DFT results

1. monoclinic AgOF (010) surface in C2/m, 7.2 Å film: PBEsol (remark: doubtful: the cell's symmetry or starting geometry may have kept it from a lower structure) N(E) within ~0.2 eV of E_F 0.742 states/eV per atom
2. triclinic BaCu2Sb2Se6 (010) surface in P-1, 6.8 Å film: HSE06 surface energy σ 0.1 J/m^2
3. hexagonal Sc2Ru12P7 in P-6, point defect S_P (7-fold site), 1 in 14: BLYP (remark: doubtful: it includes the strain energy of another functional's geometry) substitution energy 0.8 eV
4. monoclinic Sr2Cu2BiSb in C2/m: GAM (remark: doubtful: it includes the strain energy of another functional's geometry) formation energy per atom -0.2 eV per atom
5. tetragonal Sr4SnS5 in I4/m: TASK theoretical VBM–CBM gap 2.4 eV
6. tetragonal Lu2Ni2Sn in P4/mbm: PET-OMat-S (machine-learned potential) second-order elastic constant C44 58.74 GPa, largest normal-mode wavenumber at the simulation cell's Brillouin-zone center 193.3 cm⁻¹, isotropic Poisson ratio (VRH) 0.290, longitudinal sound speed in the polycrystalline material 3.855 km s⁻¹, transverse elastic wave velocity in the polycrystal 2.098 km s⁻¹, Debye temperature from elastic constants 262.5 K
7. K4Li2AsSb in Amm2: PET-OMat-S (machine-learned potential) B_0 15 GPa
8. tetragonal Mg4IrZn in I4/mcm, point defect Pt_Ir, 1 in 8: HSE06 N(E) within ~0.4 eV of E_F 0.350 states/eV per atom
9. ScTi2PtN in I4/mcm: PET-OMAD-S (machine-learned potential) lowest zone-center optical phonon frequency (negative if imaginary) 78.80 cm⁻¹
10. monoclinic AgCd2GaSe4 (010) surface in Cm, 8.4 Å film: PBEsol ionization energy 5.5 eV
11. hexagonal Mo4GaGeC2 (11-20) surface in P-6m2, 6.2 Å film: HSE06 N(E) within ~0.2 eV of E_F 0.481 states/eV per atom
12. triclinic In5GaAs2Sb4 in P1, neutral point defect Ga_Sb (site 4 of 4), 36-atom cell, from the pure elements: r2SCAN formation energy 1.4 eV
13. monoclinic NbW3Se6Te2 in Pm: r2SCAN+rVV10 a-axis lattice constant 5.884 Å, b-axis length 3.402 Å, c lattice constant 13.37 Å
14. cubic TiCoCuAl in F-43m, point defect W_Ti, 1 in 8: LDA N(E) within ~0.4 eV of E_F 0.730 states/eV per atom
15. CsSnBiI5Br in Cc: PBEsol formation energy per atom -1.0 eV per atom
16. β-ditantalum nitride, point defect Sr_Ta, 1 in 18: r2SCAN a-axis lattice constant 5.339 Å, c lattice constant 4.971 Å, mean distance between the dopant and its 3 nearest neighbours 2.358 Å, ΔV/V (per-atom volumes) 2.781 %
17. Zr7TiN8 in P4/mmm, neutral B interstitial, 32-atom cell, from the pure elements: SG4 (remark: doubtful: it includes the strain energy of another functional's geometry) formation energy 3.0 eV
18. orthorhombic Cu4Bi4Hf2O8SeS3 in Amm2: r2SCAN ρ_calc 9.018 g/cm^3, mean distance to the closest neighbouring atom 2.300 Å, a-axis lattice constant 5.276 Å, b-axis length 5.275 Å, c lattice constant 23.16 Å, avg. distance from Se to its 4 NNs 2.501 Å
19. TaNb2HfO8 in Pmmm: SevenNet-0 (machine-learned potential) (remark: doubtful: the cell and its end members may not have kept one structure) mixing energy relative to Nb3HfO8 and Ta3HfO8 in the Pmmm structure -6.542 meV/atom
20. Sr2Zn3InAl4 in P-4m2, neutral Sr-on-Al antisite (site 1 of 3), 30-atom cell, from the pure elements: MACE-MPA-0 (machine-learned potential) formation energy 1.5 eV
21. monoclinic Ti4Sb4Te3Se in C2: PET-MAD-S 1.6 (machine-learned potential) Hill shear modulus 39.51 GPa, modulus of elasticity (Hill average) 100.5 GPa, largest normal-mode wavenumber at the simulation cell's Brillouin-zone center 275.5 cm⁻¹, mixing energy relative to TiSbTe and TiSbSe in the Immm structure 8.947 meV/atom, isotropic Poisson ratio (VRH) 0.272, longitudinal sound speed in the polycrystalline material 4.289 km s⁻¹
22. monoclinic HfCr3 in C2/m, point defect Sc_Hf (16-fold site), 1 in 9: r2SCAN+SOC (remark: doubtful: it includes the strain energy of another functional's geometry) substitution energy 0.8 eV
23. triclinic AuSe6Br2 in P-1, neutral point defect Au_i, 27-atom cell: HSE06+D3(BJ) (remark: doubtful: the average over energy may be far from the value at the Fermi level itself, and can even change the other way) N(E) within ~0.4 eV of E_F 0.210 states/eV per atom
24. orthorhombic CaTi2O4 in Cmcm, point defect Hf_Ca, 1 in 6: LDA (remark: doubtful: it includes the strain energy of another functional's geometry) substitution energy 1.8 eV
25. rhombohedral sodium hexafluorobismuthate in R-3, point defect Li_Na, 1 in 4: PBEsol substitution energy 0.1 eV
26. hexagonal MgPtSn (10-10) surface in P-62m, 10.7 Å film: HSE06 (remark: doubtful: it includes the strain energy of another functional's geometry) surface energy σ 1.2 J/m^2
27. tetragonal V2Se in P4/nmm, 2D sheet, 3 layers: LDA+SOC N(E) within ~0.2 eV of E_F 0.828 states/eV per atom
28. rhombohedral Ca4S3 (11-20) surface in R-3m, 9.9 Å film: HSEsol (remark: doubtful: it includes the strain energy of another functional's geometry) surface energy σ 0.9 J/m^2
29. trigonal Al2PAs in P3m1, neutral point defect Vac_As (site 4 of 4), 64-atom cell: LDA (remark: doubtful: the moment doesn't fit the electron count, so bands are partly filled on this k-mesh) M_tot per cell 0.556 μB, largest local spin magnetic moment μ_spin 0.095 μB
30. rhombohedral lutetium oxide (0001) surface in R-3c, 4.9 Å film: r2SCAN ionization energy 3.5 eV
31. orthorhombic TiSnS2Se2 in Imm2: r2SCAN a-axis lattice constant 7.154 Å, b-axis length 7.537 Å, c lattice constant 10.56 Å, ρ_calc 4.534 g/cm^3, mean distance to the closest neighbouring atom 2.518 Å, smallest interatomic separation 2.414 Å
32. orthorhombic molybdenum monoboride in Pnma: HSE06 N(E) within ~0.4 eV of E_F 0.386 states/eV per atom, Hill shear modulus 149.8 GPa, modulus of elasticity (Hill average) 391.6 GPa, isotropic Poisson ratio (VRH) 0.307, longitudinal sound speed in the polycrystalline material 7.863 km s⁻¹, transverse elastic wave velocity in the polycrystal 4.149 km s⁻¹ [observed: MoB (α, I41/amd): Young's modulus 345 GPa (298 K)]